1. GeSiO<sub>4</sub> (Cmmm), (010)-oriented surface, 9.2 Å film: HSE03 computed lowest direct bandgap 3.602 eV
2. TiWNi<sub>2</sub> (P4/mmm): PBEsol net magnetization 0.00 Bohr magnetons per atom
3. InAlO<sub>3</sub> (Imma), substitutional N impurity at the O site (3-fold site), 16.7% N: PBE net spin magnetisation per cell 1 Bohr magnetons, largest on-site spin moment 0.626 Bohr magnetons
4. Sb<sub>2</sub>Se<sub>2</sub>Te, neutral missing Se atom (3-fold site) in a sheet, under +1.5% of biaxial strain in its plane, 35-atom cell, from the pure elements: PBE formation energy 1.45 eV
5. Cd<sub>4</sub>SnSiO<sub>8</sub> (F-43m): r²SCAN (remark: doubtful: it includes the strain energy of another functional's geometry) E<sub>f</sub> -1.70 eV/atom
6. LaSH (P4/nmm), (100)-oriented surface, 16.3 Å film: HSE06@PBE electron affinity (EA) 2.73 eV
7. MgZnSn<sub>2</sub>O<sub>6</sub> (R3): r²SCAN conduction-band effective mass 0.27 m0
8. Mo<sub>18</sub>B<sub>11</sub>P (Amm2): LAK electronic DOS in a window of about ±0.4 eV centered on the Fermi energy 0.503 states/eV per atom